We ran DFT-r2SCAN on TlNb3O8 (Pmmn) and found that its density is 5.28 g/cm³, its energy above competing phases is 6 meV/atom and its cohesive energy is 6.34 eV/atom.

We ran DFT-r2SCAN on the (100) surface of Nd2CuInS5 (Pnma) (remark: may be polar) and found that its surface energy is 0.86 J/m².

We ran DFT-r2SCAN on the (0001) surface of PbHg2Sc3Hf3N5 (P3m1) and found that its surface energy is 0.23 J/m².

When ScInTe2 (R-3m) is calculated with r²SCAN+rVV10, the formation energy is -0.99 eV per atom.

When CaLaBiHfO6 (R3) is calculated with DFT-r2SCAN, the hole self-trapping energy is 0.80 eV and the depth of the self-trapped hole's level is 1.74 eV.

We ran DFT-r2SCAN on Pt6SnTe (I4mm) and found that its net magnetic moment is 0.00 μB per atom.

We ran DFT-r2SCAN on MgFeSi2N4 (P21) and found that its volume is 10.5 Å³ per atom.

When Ba9W7O27 (R-3m) is calculated with DFT-r2SCAN, the net magnetic moment is 0.00 μB per atom.

When SnVO2 (R-3m) is calculated with DFT-r2SCAN (remark: the magnetic order is undecided), the net magnetic moment is 0.00 μB per atom.

When the (11-20) surface of Sc2HfTaRu4 (R-3m) is calculated with DFT-r2SCAN, the work function is 4.20 eV.

We ran DFT-r2SCAN on La2NiSi2 (Cmcm) and found that its formation energy is -0.64 eV per atom.

When N2H8ThW6S20Br14 (P-1) is calculated with HSE06+D3, the theoretical least direct gap is 3.05 eV, the theoretical band gap with spin-orbit coupling is 2.92 eV, the density is 4.49 g/cm³ and the energy above competing phases is 100 meV/atom.

When the (101) surface of YAgSe2 (Pnma) is calculated with DFT-r2SCAN (remark: perhaps lowered by a distortion), the surface energy is 0.45 J/m².

We ran DFT-HSE06 on Pb2Si2O7 (C2) and found that its theoretical least direct gap is 2.73 eV.

When the (10-2) surface of Zr6Ga2C (P21/c) is calculated with DFT-r2SCAN, the work function is 3.51 eV.

We ran the study of adsorption in HSE06 (starting from r²SCAN's structures) on the (11-1) surface of AgNbO4 (P-1) and found that its adsorption energy of H by HSE06 is -2.33 eV.